DFT-HSE06 predicts that a neutral rhodium vacancy defect (VRh) (next to 12 Rh) in cubic InRh7 in Fm-3m (calculated in a cell of 32 atoms) has a DOS within ~0.4 eV of EF of 0.705 states/eV per atom.
OFR2 predicts that bismuth at the niobium position (BiNb) in A15 AlNb3 in Pm-3n (1/24 substitution) has a DOS within ~0.4 eV of EF of 1.007 states/eV per atom.